Calculations on gaseous Cu(NMe2) (name: (dimethylamido)copper) with G0W0@ωB97X-D3(BJ)//ωB97X-D3(BJ) (remark: not checked against measurements) yield a binding energy of occupied level 7 (counted from the highest, with levels of like energy grouped) of 13.1 eV, a binding energy of occupied level 8 (counted from the highest, with levels of like energy grouped) of 14.3 eV, a binding energy of occupied level 9 (counted from the highest, with levels of like energy grouped) of 14.7 eV, a binding energy of occupied level 10 (counted from the highest, with levels of like energy grouped) of 15.1 eV, a binding energy of occupied level 11 (counted from the highest, with levels of like energy grouped) of 19.2 eV and a binding energy of occupied level 12 (counted from the highest, with levels of like energy grouped) of 22.1 eV.
With G0W0@ωB97X-D3(BJ)//ωB97X-D3(BJ), we obtain for gaseous GeH2I2 (name: diiodogermane) a binding energy of occupied level 7 (counted from the highest, with levels of like energy grouped) of 18.1 eV.
With G0W0@ωB97X-D3(BJ)//ωB97X-D3(BJ), we obtain for gaseous TiCpCl2 (name: dichloro(cyclopentadienyl)titanium) (remark: not checked against measurements) a binding energy of occupied level 7 (counted from the highest, with levels of like energy grouped) of 12.3 eV, a binding energy of occupied level 8 (counted from the highest, with levels of like energy grouped) of 14.0 eV, a binding energy of occupied level 9 (counted from the highest, with levels of like energy grouped) of 14.3 eV, a binding energy of occupied level 10 (counted from the highest, with levels of like energy grouped) of 14.6 eV, a binding energy of occupied level 11 (counted from the highest, with levels of like energy grouped) of 18.4 eV and a binding energy of occupied level 12 (counted from the highest, with levels of like energy grouped) of 18.8 eV.
Calculations on gaseous SiH2(NCO) (name: dihydrido(isocyanato)silicon) with G0W0@ωB97X-D3(BJ)//ωB97X-D3(BJ) (remark: not checked against measurements) yield a binding energy of occupied level 7 (counted from the highest, with levels of like energy grouped) of 15.9 eV, a binding energy of occupied level 8 (counted from the highest, with levels of like energy grouped) of 16.3 eV, a binding energy of occupied level 9 (counted from the highest, with levels of like energy grouped) of 17.5 eV, a binding energy of occupied level 10 (counted from the highest, with levels of like energy grouped) of 20.5 eV, a binding energy of occupied level 11 (counted from the highest, with levels of like energy grouped) of 29.3 eV and a binding energy of occupied level 12 (counted from the highest, with levels of like energy grouped) of 34.1 eV.
With G0W0@ωB97X-D3(BJ)//ωB97X-D3(BJ), we obtain for gaseous SiCl2(OSiMe3) (name: dichloro(trimethylsiloxo)silicon) (remark: not checked against measurements) a binding energy of occupied level 7 (counted from the highest, with levels of like energy grouped) of 12.9 eV, a binding energy of occupied level 8 (counted from the highest, with levels of like energy grouped) of 12.9 eV, a binding energy of occupied level 9 (counted from the highest, with levels of like energy grouped) of 13.4 eV, a binding energy of occupied level 10 (counted from the highest, with levels of like energy grouped) of 13.6 eV, a binding energy of occupied level 11 (counted from the highest, with levels of like energy grouped) of 13.9 eV and a binding energy of occupied level 12 (counted from the highest, with levels of like energy grouped) of 14.3 eV.
With G0W0@ωB97X-D3(BJ)//ωB97X-D3(BJ), we obtain for gaseous ZrCl4(py) (name: tetrachloro(pyridine)zirconium) (remark: not checked against measurements) a binding energy of occupied level 7 (counted from the highest, with levels of like energy grouped) of 12.0 eV, a binding energy of occupied level 8 (counted from the highest, with levels of like energy grouped) of 12.3 eV, a binding energy of occupied level 9 (counted from the highest, with levels of like energy grouped) of 12.7 eV, a binding energy of occupied level 10 (counted from the highest, with levels of like energy grouped) of 12.9 eV, a binding energy of occupied level 11 (counted from the highest, with levels of like energy grouped) of 13.1 eV and a binding energy of occupied level 12 (counted from the highest, with levels of like energy grouped) of 14.1 eV.
With G0W0@ωB97X-D3(BJ)//ωB97X-D3(BJ), we obtain for gaseous BCpMe2 (name: (cyclopentadienyl)dimethylborane) a binding energy of occupied level 7 (counted from the highest, with levels of like energy grouped) of 13.5 eV, a binding energy of occupied level 8 (counted from the highest, with levels of like energy grouped) of 13.9 eV, a binding energy of occupied level 9 (counted from the highest, with levels of like energy grouped) of 14.3 eV, a binding energy of occupied level 10 (counted from the highest, with levels of like energy grouped) of 14.6 eV, a binding energy of occupied level 11 (counted from the highest, with levels of like energy grouped) of 15.4 eV and a binding energy of occupied level 12 (counted from the highest, with levels of like energy grouped) of 17.2 eV.
Calculations on gaseous Si(CF3)F2 (name: difluoro(trifluoromethyl)silicon) with G0W0@ωB97X-D3(BJ)//ωB97X-D3(BJ) (remark: not checked against measurements) yield a binding energy of occupied level 7 (counted from the highest, with levels of like energy grouped) of 17.0 eV, a binding energy of occupied level 8 (counted from the highest, with levels of like energy grouped) of 17.3 eV, a binding energy of occupied level 9 (counted from the highest, with levels of like energy grouped) of 17.7 eV, a binding energy of occupied level 10 (counted from the highest, with levels of like energy grouped) of 18.4 eV, a binding energy of occupied level 11 (counted from the highest, with levels of like energy grouped) of 19.5 eV and a binding energy of occupied level 12 (counted from the highest, with levels of like energy grouped) of 20.5 eV.